First-principles data

PBEsol + harmonic transition-state theory on rescaled r2SCAN geometries and vibrations run on cubic ruthenium aluminide [Pm-3m], Cl_i diffusion, p(HCl) = p(H2) = 1 bar, assuming a dilute solution and no compound formation (remark: not checked against measurements; the small cell strains the saddle, raising its energy) finished: log10 of the permeability in atoms/(m s) (100 °C) = -74.3, log10 of the permeability in atoms/(m s) (400 °C) = -33.5, log10 of the permeability in atoms/(m s) (800 °C) = -14.5
ωB97M-V//ωB97X-D3(BJ) run on dissociation of gas-phase MoOS⁺ into MoS⁺ and O (remark: not checked against measurements) finished: dissociation energy at 0 K = 5.17 eV
ωB97M-V/SMD//B3LYP-D4 run on reaction of the OH⁻ anion with Si(CH3)2(NH2)–NHSiH3 (model compound for SiCN) that cleaves the Si–N linkage in water, 3 extra explicit H2O, [etchant] = 1 M, associative pathway (remark: this method missed its lab check) finished: electronic energy of the reactant complex relative to the separated reactants = -38.6 kJ/mol, electronic energy of the first transition state relative to the separated reactants (Si-O forms) = -8.4 kJ/mol, electronic energy of the intermediate relative to the separated reactants (adduct) = -18.7 kJ/mol, electronic energy of the second transition state relative to the separated reactants (Si-N breaks and H transfer) = 7.6 kJ/mol, electronic energy of the product complex relative to the separated reactants = -86.8 kJ/mol
r2SCAN+rVV10 run on wurtzite Al0.75Sc0.25N with 8.33% Y on the cation sublattice, film orientation (0001), -1% biaxial strain, single quasi-random Al32Sc12Y4N48 supercell, mono-domain (remark: not checked against measurements) finished: elastic constant C11 = 300 GPa, elastic constant C12 = 157 GPa, elastic constant C13 = 130 GPa, elastic constant C33 = 243 GPa, elastic constant C44 = 88 GPa
r²SCAN run on α-AlF3 [R-3c], interstitial Mo (remark: the spin is unsure; a lower state may be missing) finished: unpaired electrons (charge +4) = 2, unpaired electrons (charge +3) = 3, unpaired electrons (charge +2) = 2, unpaired electrons (charge +1) = 1, unpaired electrons (charge 0) = 2, unpaired electrons (charge -1) = 1
r2SCAN on r2SCAN+rVV10 geometries run on bare Al(111), N atom (bonded to 2 H and C, and to Al of the surface) of intact adsorbed aniline, coverage 0.91 per nm² finished: Bader charge of N (ground state) = -1.41 e, Bader charge of N (with the core hole, counting its charge) = -1.41 e, adsorbate's gain of Bader electrons with the core hole (which overstates the charge transfer) = 0.46
HSE06 on r2SCAN+rVV10 geometries run on Hf-alloyed anatase TiO2 with 6 Hf on the Ti sublattice per 8 formula units, one special quasirandom structure, stress-free (remark: the same calculation in r2SCAN+rVV10 missed its lab check; these methods wrongly put other TiO2 phases below rutile) finished: energy relative to the rutile phase = -79.9 meV per formula unit
harmonic free energies on r2SCAN+rVV10//rev-vdW-DF2 run on layer of atomic iodine adsorbed on silicon-terminated HfSi(210) (cell axes ordered b < c < a), simulation cell of 1.07 nm² in the surface plane (remark: not checked against measurements; rough, and ignores reactions) finished: equilibrium coverage (200 °C, under 10 Pa of I2) = 6.5 per nm², equilibrium coverage (300 °C, under 10 Pa of I2) = 6.5 per nm², equilibrium coverage (400 °C, under 10 Pa of I2) = 6.5 per nm²
rev-vdW-DF2 run on pristine (0001) face of the α polymorph of Al2O3, ordered monolayer of the carboxylic acid C19H38O2 (R-COOH → RCOO* + H*, R = octadecyl, H* on a surface anion), 1-molecule cell, 2.56 molecules/nm² (remark: this kind of calculation missed its lab check; such changes were mostly too negative; a surface atom has sunk, which raises the work function, and another form may be as low) finished: change in work function on coating (the step in the vacuum level, with no band bending) = 0.79 eV
rev-vdW-DF2 run on AlMe3 adsorbed on bare Ni(111), coverage 1.20 × 10¹⁴ cm⁻², molecular state (remark: at best metastable, as a reacted form is lower in r2SCAN+rVV10) finished: shortest bond from adsorbate Al to surface Ni = 2.37 Å
a mean-field microkinetic model on optB88-vdW//rev-vdW-DF2 (worse than guessing on published processes) run on thermal ALD of RuSi on Ru/Si-terminated CsCl-type RuSi(110) from Ru(C6H6)(chd), then SiCl4, then H2, doses: 10 Pa for 2 s then 100 Pa for 10 s then 100 Pa for 10 s, with 5 s purges, chd: 1,3-cyclohexadiene (remark: this model missed its lab check; growth from the precursor alone may be false; the model has no sink for the precursor's carbon, so any that stays limits growth; some by-products' volatility is assumed; self-limited growth, off the film's composition) finished: net Ru growth per cycle (400 °C) = 2.3 atoms/nm², net Si growth per cycle (400 °C) = 1.4 atoms/nm²
r²SCAN run on a-InGaZnO (In:Ga:Zn = 10:1:1), O atom (bonded to 4 In; 2.99 Å from the defect) at an O vacancy (charge +2; the missing O was bonded to 3 In and 1 Zn; nearest metals Zn at 2.3 Å, In at 2.3 Å, In at 2.4 Å, In at 2.7 Å and Zn at 3.1 Å) (remark: such values missed their lab check; a learned potential made the glass) finished: quadrupole coupling C_Q of ¹⁷O = 2.97 MHz, field-gradient asymmetry η = 0.67
ωB97M-V/SMD//B3LYP-D4 run on second transition state in the aqueous oxidation of the Si-Si bond of Si(OH)3-SiH3 (a cluster model of silicon) by H2O2, 1 further explicit water, etchant at 1 mol/L, multistep oxidation; at this point: Si-O forms, Si-Si breaks, O-O breaks and H transfer finished: Si-Si Wiberg bond order (bond to the leaving group) = 0.65, intrinsic atomic orbital charge on the central Si = 1.62 e, intrinsic atomic orbital charge on the leaving Si = 0.30 e
HISS run on a stack of pseudomorphic Si0.75Ge0.25 on Si(001), interface 2 (remark: the same calculation in HSE06 missed its lab check) finished: valence band offset (VBM of Si0.75Ge0.25 less that of Si) = 0.28 eV
transition-state theory on HSE06-D3(BJ)//r2SCAN+rVV10 run on hydrogen-terminated Si(111) surface, reaction Si3H8(g) + H* → SiH3* + Si2H6(g) (exchange with a surface group; the molecule's Si atom gives one of its own H atoms to the leaving group, and takes the surface's) at a surface Si atom, 1.15 nm² slab cell (remark: not checked against measurements; a higher saddle may lie on the way) finished: log10 of the rate of crossing the barrier in s⁻¹ (from the gas at 1 Torr, per free site, 400 °C) = -8.3, log10 of the rate of crossing the barrier in s⁻¹ (from the gas at 1 Torr, per free site, 600 °C) = -6.0, log10 of the rate of crossing the barrier in s⁻¹ (from the gas at 1 Torr, per free site, 800 °C) = -4.5, log10 of the rate of crossing the barrier in s⁻¹ (from the gas at 1 Torr, per free site, 1000 °C) = -3.4, log10 of the rate constant of crossing the barrier in s⁻¹ (from the adsorbed state, 400 °C) = -0.4, log10 of the rate constant of crossing the barrier in s⁻¹ (from the adsorbed state, 600 °C) = 2.6
rev-vdW-DF2//r2SCAN+rVV10 run on amorphous SiO2 with 4.1 OH per nm², reaction [C2H3O2]* + Hf(OtBu)4 → OtBu* + [C2H3O2]Hf(OtBu)3 (Hf(OtBu)4 = tetrakis(tert-butoxo)hafnium) at a full inhibitor layer of acetic acid (bound by AcOH + OH* → C2H3O2* + H2O; 3.4 per nm²), 1.45 nm² cell (remark: not checked against measurements; one patch of a glass that a learned potential made; the slab has a lower form) finished: reaction energy (from the separated reactants to the adsorbed products) = -0.94 eV, reaction energy (from the separated reactants to the separated products) = -0.12 eV
HSE run on In dangling-bond defect (two In–P back bonds, one In–O) in the interfacial region of HfO2 on In-terminated InP(001), 0.9 Å into the InP from interface 2, the lower cation-terminated (001) face of InP against HfO2, total charge +1, reaction: In-H + H in a bond of the channel → bare In + H2 (remark: one path at one site in one model; the bonds that change differ from those named; the products have a lower arrangement; not checked against measurements) finished: reverse barrier = 1.25 eV
PBEsol ΔSCF on r2SCAN geometries run on amorphous HfO2 sandwiched between TiN(001) electrodes with 5.2 additional O atoms/nm², N atom (bonded to 4 Ti at 1.98 to 2.07 Å; 2.2 Å from the defect's centre; in the electrode's outer plane) at a Ti vacancy (in the electrode's outer plane) in a stack (remark: atoms' shifts narrowly missed their lab check; one small model of the interface; the stack has a lower, rebuilt form; atoms move off their sites) finished: core-level N 1s binding energy (from the Fermi level, calibrated to one measured line) = 396.10 eV, core-level N 1s binding-energy shift (relative to the mean line inside the electrode without the defect) = -1.39 eV, initial-state part of the N 1s shift (relative to the mean line inside the electrode without the defect) = -1.40 eV, final-state (screening) part of the N 1s shift (relative to the mean line inside the electrode without the defect) = 0.01 eV
r2SCAN+rVV10 run on (21-30) 180° domain wall in wurtzite Al0.796Sc0.204N, IDB*, kink density 1 per 2.5 cells, wall displacement via kink migration, single random-alloy realization, 216 sites finished: mean bond length of Al (inside a domain) = 1.903 Å, mean bond length of Sc (inside a domain) = 2.060 Å, mean bond length of Al (at the wall) = 1.900 Å, mean bond length of Sc (at the wall) = 2.059 Å
PBEsol ΔSCF on r2SCAN+rVV10 geometries run on bare AlN(10-10), surface Al atom (bonded to 3 N, and to S of the adsorbate; level with the adsorbate-free surface's top heavy atom; Al-N 1.85 to 1.91 Å, Al-adsorbate S 2.39 Å) beside reacted EtSH (split into C2H5S (on Al) and H (on N)), coverage 1.08 per nm² (remark: its lab check passed, but had no case like this; other products may be lower) finished: core-level Al 2p3/2 binding-energy shift (relative to the substrate's own line) = 0.85 eV
ωB97M-V//ωB97X-D3(BJ) run on the gas-phase dissociative electron attachment e⁻ + AlMe2(tBu) → AlMe(tBu) + CH3⁻ (remark: not checked against measurements) finished: thermochemical threshold energy at 0 K = 3.56 eV
GGA-PBEsol run on P42/nmc tetragonal ZrO2, Sr on 6.25% of cation sites, compensating O vacancies on 3.12% of O sites, relaxed lattice parameters and positions (zero stress), one Zr30Sr2O62 SQS, no configurational averaging (remark: the same calculation in r2SCAN+rVV10 missed its lab check) finished: energy relative to the polar Pca21 phase = -14.3 meV per formula unit
optB86b-vdW on r2SCAN geometries run on NiSi [Pnma], Cu migration by the vacancy mechanism, on Ni's site, paired with a vacancy of Ni, axes b < a < c, rich limits set by the pure elements or spontaneous vacancies, ignoring other compounds (remark: the same calculation in r2SCAN missed its lab check; diffusion in real samples may be far faster) finished: activation energy of diffusion with equilibrium vacancies (Ni-rich) = 4.15 eV, activation energy of diffusion with equilibrium vacancies (Si-rich) = 3.17 eV
r2SCAN on r2SCAN+rVV10 geometries run on fluorinated (-111) face of monoclinic-phase HfO2 carrying 18.3 fluorine atoms per square nanometer, O atom (bonded to C, and to Hf of the surface) of intact adsorbed HCOOH, at a coverage of 0.76/nm² (remark: the surface is metastable, as it has a lower form; a bond of the surface opens) finished: Bader charge of O (ground state) = -1.24 e, Bader charge of O (with the core hole, counting its charge) = -0.71 e, adsorbate's gain of Bader electrons with the core hole (which overstates the charge transfer) = 0.16
HSE06 + one-dimensional multiphonon theory run on 4H-SiC [P63mc], B on Si's site next to a vacancy of Si, on the hexagonal site of Si and the hexagonal site of Si, net spin 1 μB at charge 0 and 0 μB at charge -1 (remark: the same atoms are lower as another defect; may be a broken-symmetry spin state; the spin is unsure; from an extrapolated curve; other routes probably dominate; near or past the s-wave limit, so it only shows fast capture; such values missed their lab check badly, and real capture can be far faster) finished: direct multiphonon capture cross-section at 300 K (hole capture at charge -1) = 3.1e-15 cm², direct multiphonon capture cross-section at 150 K (hole capture at charge -1) = 5e-15 cm², direct multiphonon capture cross-section at 450 K (hole capture at charge -1) = 3e-15 cm², direct multiphonon capture coefficient at 300 K (hole capture at charge -1) = 2.9e-08 cm³/s, activation energy of the capture cross-section near 300 K (hole capture at charge -1) = -0.01 eV
r²SCAN run on amorphous In-Zn-O with In:Zn = 5:1, In atom (neighbours O at 2.15, 2.16, 2.18, 2.20, 2.22 and 2.27 Å; nearest metal In at 3.04 Å; 5.94 Å from the defect) at an O vacancy holding one H (charge 0; as H on metal; the missing O was bonded to 3 In and 1 Zn; nearest metals Zn at 2.1 Å, In at 2.1 Å, In at 2.2 Å, In at 2.4 Å and In at 3.4 Å) (remark: not checked against measurements; a learned potential made the glass; it may ionize in a larger cell; this method's Ga and In couplings were 30 to 70% too small in two measured radicals; the isotropic part lacks core polarization; this form is never the stable one in HSE06) finished: isotropic ¹¹⁵In hyperfine coupling = 47.7 MHz, principal ¹¹⁵In hyperfine value (smallest in size) = 47.0 MHz, principal ¹¹⁵In hyperfine value (middle in size) = 47.4 MHz, principal ¹¹⁵In hyperfine value (largest in size) = 48.8 MHz
RPBE run on isolated Rh adatom at an Zn-alloyed B-type step edge on Rh(111) (Zn in alternate edge sites) (remark: the same calculation in r2SCAN+rVV10 missed its lab check on metal adatoms; the adatom is metastable, as it's lower once it enters or rearranges the surface; the added element's arrangement is assumed) finished: adsorption energy at the step's foot, from the free atom (negative if bound) = -4.330 eV
r2SCAN+rVV10 run on rutile TiO2 codoped with 2 Ga_Ti and 1 W_Ti per 8 f.u., lowest-energy configuration found, relaxed to zero stress, space group C2, parent rutile axes with a ≤ b (remark: not checked against measurements; functionals disagree on whether it's polar; undoped rutile TiO2 comes out much too soft; includes local shifts around the defects) finished: mean polar displacement of Ti along a = 0.018 Å, mean polar displacement of Ti along b = 0.018 Å, mean polar displacement of Ti along c = 0.000 Å
r2SCAN-D4/SMD//B3LYP-D4 run on hydrolytic cleavage of the aluminum–oxygen bond of the Al2O3 model compound Al(OH)2(H2O)-OAl(OH)2(H2O) by H2O in an aqueous medium, hydrolysis in pure water, 3 additional explicit water molecules (remark: this method missed its lab check; the change with temperature is unreliable; the metal has fewer neighbors than in many solids, so may react far more easily than its film; the metal may hold too few waters; ωB97M-V's barriers on metals are below measured ones; forms with a further bridge, which can be much lower, were left out) finished: log10 of the Eyring rate per bond in s⁻¹ (80 °C, in pure water) = 8.0, log10 of the Eyring rate per bond in s⁻¹ (160 °C, in pure water) = 8.3
transition-state theory on RPBE//r2SCAN+rVV10 run on bare Mo(110), reaction NMe2* → MeN=CH2* + H* (ligand's decomposition on a metal; following HNMe2 → NMe2* + H), 1.12 nm² cell finished: log10 of the rate constant of crossing the barrier in s⁻¹ (100 °C) = 5.7, log10 of the rate constant of crossing the barrier in s⁻¹ (200 °C) = 7.2, log10 of the rate constant of crossing the barrier in s⁻¹ (300 °C) = 8.2, log10 of the rate constant of crossing the barrier in s⁻¹ (400 °C) = 8.9
ωB97M-V/C-PCM//B3LYP-D4 run on the aqueous cleavage of the Ga-N bond of Ga(OH)2(H2O)-NHGa(OH)2(H2O) (a cluster model of GaN) by HCl, 3 further explicit waters, etchant at 1 mol/L, its parts already together, a path on which the metal first binds the new group (remark: this method missed its lab check; includes the metal's uptake of water; the metal may hold too few waters; forms with a further bridge, which can be much lower, were left out) finished: Gibbs energy of the reactant complex relative to the separated reactants (25 °C) = -18.6 kJ/mol, Gibbs energy of the intermediate relative to the separated reactants (with the bond whole and a new group other than water on the metal, 25 °C) = -53.8 kJ/mol, Gibbs energy of the second transition state relative to the separated reactants (Ga-N breaks, 25 °C) = -16.5 kJ/mol, Gibbs energy of the product complex relative to the separated reactants (25 °C) = -71.9 kJ/mol
r2SCAN+rVV10 run on organosilicate glass (SiCOH) with CH3/Si = 1 (Si22C22O33H66 model), reaction Si-CH3 + HCl → Si-Cl + CH4 of one molecule with one Si-CH3 bond, at one 1.85 Å bond picked for a low transition state, with the attacked Si bonded to 2 O and 2 C, and the leaving C to 3 H and 1 Si at angles of 111°, 111° and 113° to the bond, before the molecule comes (remark: the glass is a bond-switching model) finished: Bader charge of the attacked Si = 3.04 e, Bader charge of the leaving C = -0.73 e